zincblende GaSb (#216) was studied in DFT-LDA, where its net spin moment equals 0.0 μ_B/atom. Within DFT (r2SCAN), Zn5Al7 (P-3m1) is found to have a net spin moment of 0.0 μ_B/atom. Within DFT (r2SCAN), LaAu (#62) is found to have a net spin moment of 0.0 μ_B/atom. CePt3B (#99) was studied in DFT (r2SCAN) (remark: the magnetic order is undecided), where its net spin moment equals 0.2 μ_B/atom. Pt3Bi4Te2 (#157) was studied in optB86b-vdW, where its net spin moment equals 0.0 μ_B/atom. Within HSE06+D3, gamma-SnF2 (P41212) is found to have a net spin moment of 0.0 μ_B/atom. YIr2P (#62) was studied in DFT (r2SCAN), where its net spin moment equals 0.0 μ_B/atom. Ba2SrTi2O7 (#107) was studied in r²SCAN+rVV10, where its net spin moment equals 0.0 μ_B/atom.